Calculated properties

Task: estimate the DFT-r2SCAN result for an O atom (bonded to 4 In; 3.83 Å from the defect) at interstitial H (charge -1; as H on metal; nearest metals In at 1.7 Å, In at 1.8 Å, In at 2.7 Å, Zn at 3.4 Å and Zn at 3.6 Å) in amorphous In-Zn-O with In:Zn = 5:1 (remark: not checked against measurements; a learned potential made the glass; usually not the lowest form at this charge; without the cell's charged background, about 0.2 eV higher per unit of positive charge; with the core hole its sign may differ).
Answer: initial-state contribution to the O 1s binding energy shift from the average over O atoms in the defect-free film 0.30 eV and ΔEB(O 1s, initial state) with respect to the same site in the defect-free cell -0.10 eV

Q: What does DFT-r2SCAN give for an O atom (bonded to 4 In and 1 Zn; 3.18 Å from the defect) at an O vacancy with one H 2.8 Å away (charge -1; as H on metal; the missing O was bonded to 3 In; the metals nearest to the vacant site are In at 1.4 Å, Zn at 2.0 Å, Zn at 2.4 Å, In at 2.5 Å and Zn at 3.2 Å) in amorphous In-Zn-O with In:Zn = 2:1 (remark: not checked against measurements; a learned potential made the glass; the structure isn't a minimum in HSE06; it may ionize in a larger cell; metals trap two of the electrons, and in HSE06 such forms are almost never as stable as charge +1; without the cell's charged background, about 0.2 eV higher per unit of positive charge; with the core hole its sign may differ)?
A: The initial-state contribution to the O 1s binding energy shift from the average over O atoms in the defect-free film is 0.14 eV and the ΔEB(O 1s, initial state) with respect to the same site in the defect-free cell is 0.07 eV.